Computed values

According to r2SCAN, Sb replacing Si (Sb<sub>Si</sub>) in Cu<sub>2</sub>ZnSiS<sub>4</sub> in No. 7 (substituted fraction x = 1/4) has a substitution energy E<sub>sub</sub> of 2.66 eV.
According to PBEsol, the (110) surface of Pt-Ni-Cu compound PtNi<sub>4</sub>Cu<sub>4</sub> in No. 139 (10.7-Å-thick slab) has a DOS within ~0.2 eV of E<sub>F</sub> of 1.418 states/eV per atom.
According to HSE06, CuInSiSe4 in I-4 has a calculated max. energy gap near E<sub>F</sub> of 2.182 eV and a calculated energy gap between occupied and unoccupied states of 2.182 eV.
According to PBEsol+DMFT, a neutral vacancy on the S sublattice (V<sub>S</sub>) (site 3 of 4) in wurtz-kesterite Ag<sub>2</sub>FeSiS<sub>4</sub> (supercell size: 32 atoms) has a largest lasting magnetic moment of any d shell in the paramagnetic regime of 3.340 Bohr magnetons and a largest instantaneous d-electron local moment of 3.414 Bohr magnetons.
According to r2SCAN, the Mg-Pd-Au-Ga compound Mg<sub>3</sub>Pd<sub>2</sub>AuGa<sub>3</sub> in No. 189 has a lattice parameter along the a axis of 7.353 Å and a c lattice constant of 3.231 Å.
At the SCAN+rVV10 level, Hf2SnS2Se4 in P3m1 shows a calculated max. energy gap near E<sub>F</sub> of 0.631 eV and a calculated energy gap between occupied and unoccupied states of 0.631 eV.
At the r2SCAN level, Zn substituting for Co in Co2ZrSi2 in I4/mmm (1 in 10) shows a DOS within ~0.4 eV of E<sub>F</sub> of 0.532 states/eV per atom.
At the PBEsol+DMFT level, vanadium replacing Zn in rock-salt ZnO in No. 225 (12.5% V doping) shows a largest lasting magnetic moment of any d shell in the paramagnetic regime of 2.937 Bohr magnetons and a largest instantaneous d-electron local moment of 3.009 Bohr magnetons.
At the HSE06 level, neutral interstitial hydrogen in triclinic Ba2GaSnP in P-1, triclinic (supercell of 30 atoms) shows a calculated energy gap between occupied and unoccupied states of 0.000 eV.
At the r2SCAN level, W6Si3CN2 in P2 shows a volume of 12.9 A^3/atom.
At the HSE06 level, the (001) surface of Ir-Co compound Ir<sub>2</sub>Co in No. 12 (12.0-Å-thick slab) shows a calculated VBM–CBM gap of 0.00 eV.
According to r2SCAN, a neutral Au antisite on the Ag site (Au<sub>Ag</sub>) (site 3 of 3) in Au-Ag-Bi compound Au<sub>4</sub>Ag<sub>3</sub>Bi in No. 51 (supercell size: 32 atoms) (remark: doubtful) has a DOS within ~0.4 eV of E<sub>F</sub> of 0.257 states/eV per atom.